gaseous IrH(CO)3⁺, doublet, cation of: tricarbonylhydridoiridium / ωB97X-D3(BJ) / lowest Hirshfeld spin population on one carbonyl ligand: 0.00 / highest Hirshfeld spin population on one carbonyl ligand: 0.01
sinoite (Si<sub>2</sub>N<sub>2</sub>O), V<sub>Si</sub>-V<sub>O</sub> complex, charge -1, spin 1/2, about C1 symmetry, nucleus: Si with 1 O at 1.63 Å and 3 N at 1.69 to 1.76 Å, 1.69 Å from the atom with the most spin / r²SCAN on HSE06 geometries (remark: the isotropic part lacks core polarization) / isotropic ²⁹Si hyperfine coupling a: 32.5 MHz / axial ²⁹Si hyperfine coupling b (A∥ = a + 2b): -2.03 MHz
HBr-mediated Ge–O bond scission in the GeO<sub>2</sub> model cluster Ge(OH)<sub>3</sub>-OGe(OH)<sub>3</sub> in water, 3 additional explicit water molecules, 1 M preassociated etchant, associative pathway / ωB97M-V/C-PCM//B3LYP-D4 (remark: this method missed its lab check) / Gibbs energy barrier at 25 °C (largest rise from the reactants or any minimum reached first): 35.4 kJ/mol / log10 of the Eyring rate per bond in s⁻¹ (25 °C, 1 mol/L of preassociated etchant): 6.6
N(CH<sub>3</sub>)<sub>3</sub> on the (111) surface of nickel / optB88-vdW//rev-vdW-DF2 (remark: the same calculation in rev-vdW-DF2 missed its lab check) / adsorption energy (negative if bound): -1.20 eV / formation energy (against CH4(g), NH3(g) and H2(g)): 1.41 eV
HCl-covered InP(110) (6.1 HCl/nm², initially bare), removal of one surface atom as InCl3(g), surface unit cell of 1.47 nm² / rev-vdW-DF2//r²SCAN+rVV10 (remark: not checked against measurements; a rebuilt layer, which a real surface needn't reach; an upper bound) / removal energy (at the easiest site found, with any ligands taken from the surface): 3.03 eV
otherwise H-covered Si(110), reaction SiH2Cl* + H* → SiH2* + HCl(g) (elimination from an adsorbed fragment; the group's Cl leaves with the other site's H) at two bonded surface atoms (Ge-SiH2Cl and Ge-H), 1.25 nm² cell / HSE06-D3(BJ)//r²SCAN+rVV10 with a ωB97M-V cluster correction (remark: not checked against measurements; the path's product lies well above the lowest) / reaction energy (to the separated products): 3.07 eV
dangling bond on twofold Si-coordinated N with H added near the Si<sub>3</sub>N<sub>4</sub>/Si(001) interface, depth in a-Si<sub>3</sub>N<sub>4</sub> = 4.2 Å, relative to interface 2 / HISS (remark: one site in one model; shallow levels aren't counted; a lower structure may be missing) / stable charge across the gap of Si: 0.00 e
Si dangling bond (backed by one Ge, one O and one Si) with B in place of the Si near the interface of HfO2/SiO2 on Si0.75Ge0.25(001) strained to Si, 0.6 Å below interface 1 on the Si<sub>0.75</sub>Ge<sub>0.25</sub> side, top SiO<sub>2</sub>/Si<sub>0.75</sub>Ge<sub>0.25</sub>(001) interface / DFT-HSE06 (remark: one site in one model) / net spin moment (charge state 0): 0.00 μB / length of the B atom's shortest bond, to O (charge state 0): 1.354 Å / intrinsic atomic orbital (IAO) charge of the B atom (charge state 0): 0.05 e
Ru(0001) (clean surface), reaction Ru(EtCp)(NC4H4) → Ru(EtCp)* + NC4H4* (Ru(EtCp)(NC4H4) = (ethylcyclopentadienyl)(pyrrolyl)ruthenium) at a full inhibitor layer of acetic acid (bound by AcOH → C2H3O2* + ½ H2; 7.6 per nm²), 1.57 nm² surface unit cell / r²SCAN+rVV10 (remark: not checked against measurements; a structure isn't fully relaxed; a surface atom is drawn up, over an unknown barrier; from a constrained structure, not a true saddle; its electronic state is in doubt; the inhibitors move aside, over an unknown barrier) / transition-state energy (relative to the separated reactants): 7.53 eV / activation barrier (from the adsorbed state): 8.07 eV / shift of the transition-state energy by the inhibitor (inhibited less uninhibited surface, each at its best site): 11.12 eV
alpha-Al2O3 (space group R-3c), Zn on Al's site next to a vacancy of O, charge +1, atom: O with 3 Al at 1.80 to 1.97 Å and 1 Zn at 2.10 Å, 2.1 Å from the defect / HSE06 ΔSCF on r²SCAN geometries (remark: such values missed their lab check) / core-level O 1s binding-energy shift (relative to the perfect crystal): 0.11 eV
gaseous PdCl2(PMe3), name: dichloro(trimethylphosphine)palladium / ωB97X-D3(BJ) / shortest Pd-Cl distance (center to ligand): 2.253 Å / longest Pd-Cl distance (center to ligand): 2.268 Å / Pd-P distance: 2.156 Å / Cl-Pd-Cl angle: 175 degrees / smallest Cl-Pd-P angle: 88 degrees / largest Cl-Pd-P angle: 96 degrees
diamond cubic Si (space group Fd-3m), N on Si's site next to interstitial N, in its lowest form at each charge / DFT-r2SCAN / lowest principal value of the elastic dipole (positive if it expands the crystal) (charge 0): -21.9 eV / middle principal value of the elastic dipole (positive if it expands the crystal) (charge 0): -9.0 eV / highest principal value of the elastic dipole (positive if it expands the crystal) (charge 0): -4.9 eV